Computed values

The reaction [C2H5O]* + HfCp2Me2 → Me* + [C2H5O]Hf(C5H5)2Me (HfCp2Me2 = bis(cyclopentadienyl)dimethylhafnium) at a full inhibitor layer of ethanol (bound by EtOH → C2H5O* + ½ H2; 6.7 per nm²) on clean W(110) (slab cell with a surface area of 1.48 nm²) was studied in rev-vdW-DF2//r²SCAN+rVV10 (remark: not checked against measurements; a higher saddle may lie on the way; an inhibitor lifts off the surface, over an unknown barrier; includes a rearrangement of the surface; the top may be a constrained point on the way into the layer), where its transition-state energy (relative to the separated reactants) equals 2.08 eV.

The reaction O-[C6H15Si]* + Ru(EtCp)2 → O-Ru(EtCp)* + [C6H15Si]EtCp (Ru(EtCp)2 = bis(ethylcyclopentadienyl)ruthenium) at a full inhibitor layer of butyl(dimethylamino)dimethylsilane (bound by SiMe2(nBu)(NMe2) + H* → SiC6H15* + C2H7N; 2.1 per nm²), less one molecule per cell, on a-SiO₂ (4.1 OH/nm²) (slab cell with a surface area of 1.45 nm²) was studied in optB88-vdW//r²SCAN+rVV10 (remark: not checked against measurements; a higher saddle may lie on the way; from a constrained structure, not a true saddle; one patch of a glass that a learned potential made; the slab has a lower form), where its transition-state energy (relative to the separated reactants) equals 2.69 eV and its activation barrier (from the adsorbed state) equals 4.08 eV.

The reaction N-H* + HfCp2Cl2 → N-Hf(C5H5)Cl2* + CpH (HfCp2Cl2 = dichlorobis(cyclopentadienyl)hafnium) on amorphous Si3N4 with 4.3 NH2 and 4.3 NH per nm² (1.16 nm² cell) was studied in ωB97M-V//r²SCAN+rVV10 (remark: r2SCAN+rVV10 missed its lab check on barriers; a higher saddle may lie on the way; its edge-sharing tetrahedra may be unusually reactive; one patch of a glass that a learned potential made; the slab has a lower form), where its transition-state energy (relative to the separated reactants) equals 0.97 eV.

Within rev-vdW-DF2//r²SCAN+rVV10, the reaction [C5HF6O2]* + HfCp(NMe2)3 → NMe2* + [C5HF6O2]Hf(C5H5)(NMe2)2* (HfCp(NMe2)3 = (cyclopentadienyl)tris(dimethylamido)hafnium) at a full inhibitor layer of hexafluoroacetylacetone (enol) (bound by Hhfac → C5HO2F6* + ½ H2; 2.5 per nm²) on clean Ru(0001) (slab cell with a surface area of 1.57 nm²) (remark: not checked against measurements; from a constrained structure, not a true saddle) is found to have a transition-state energy (relative to the separated reactants) of 3.49 eV and an activation barrier (from the adsorbed state) of 4.19 eV.

The reaction O-[C4H12NSi]* + MoO2Br2 → O-MoOBr2(O[C4H12NSi])* at a full inhibitor layer of bis(dimethylamino)dimethylsilane (bound by SiMe2(NMe2)2 + H* → SiC4H12N* + C2H7N; 1.8 per nm²), less one molecule per cell, on amorphous Al2O3 with 7.2 OH per nm² (1.11 nm² cell) was studied in rev-vdW-DF2//r²SCAN+rVV10 (remark: not checked against measurements; an unconfirmed saddle; one patch of a glass that a learned potential made; other bonds change too; the slab has a lower form), where its transition-state energy (relative to the separated reactants) equals 0.11 eV and its activation barrier (from the adsorbed state) equals 1.34 eV.

Within r²SCAN+rVV10, the reaction [C4H9S]* + SiH2I2 → I* + [C4H9S]SiH2I at a full inhibitor layer of butanethiol (bound by BuSH → C4H9S* + ½ H2; 5.6 per nm²) on TiN (100), bare (slab cell with a surface area of 1.78 nm²) (remark: not checked against measurements; a higher saddle may lie on the way; an unconfirmed saddle; other bonds change too; the reference layer relaxed to a lower form) is found to have a transition-state energy (relative to the separated reactants) of 1.52 eV and an activation barrier (from the adsorbed state) of 1.81 eV.

Within optB88-vdW//r²SCAN+rVV10, the reaction [C4H9S]* + MoO2Cl2 → Cl* + [C4H9S]MoO2Cl at a full inhibitor layer of butanethiol (bound by BuSH + OH* → C4H9S* + H2O; 3.3 per nm²), less one molecule per cell, on a-HfO₂ (6.7 OH/nm²) (slab cell with a surface area of 1.19 nm²) (remark: not checked against measurements; from a constrained structure, not a true saddle; one patch of a glass that a learned potential made; the constraint may raise the top) is found to have a transition-state energy (relative to the separated reactants) of -0.74 eV and an activation barrier (from the adsorbed state) of 0.46 eV.

The reaction [C2H5O]* + MoO2Cl2 → Cl* + [C2H5O]MoO2Cl at a full inhibitor layer of ethanol (bound by EtOH → C2H5O* + ½ H2; 4.7 per nm²) on clean Cu(111) (slab cell with a surface area of 1.48 nm²) was studied in rev-vdW-DF2//r²SCAN+rVV10 (remark: not checked against measurements; a higher saddle may lie on the way), where its transition-state energy (relative to the separated reactants) equals -0.76 eV and its activation barrier (from the adsorbed state) equals 0.62 eV.